Simulation summary

- LiLuNiPb in F-43m, +1.5% biaxial strain in the (001) plane, other dimensions held: DFT (PBEsol) ΔE vs. the undeformed cell 4.557 meV per atom, average of the two in-plane principal stresses (tension taken as positive) 2.769 GPa
- Ba2SrWO6 in C2/m, +2.25% biaxial strain in the (010) plane, other dimensions held: r2SCAN meta-GGA ΔE vs. the undeformed cell 11.66 meV per atom, average of the two in-plane principal stresses (tension taken as positive) 5.244 GPa
- Ac2HfN2S2 in I4/mmm, #139, uniaxially strained by +3% along [001], zero transverse strain: r2SCAN meta-GGA ΔE vs. the undeformed cell 7.708 meV per atom, axial stress under uniaxial loading (tensile positive) 3.861 GPa
- Ge2N2O in Cmc21, +2% uniaxial strain along [010], other dimensions held: DFT (PBEsol) ΔE vs. the undeformed cell 2.443 meV per atom, axial stress under uniaxial loading (tensile positive) 3.357 GPa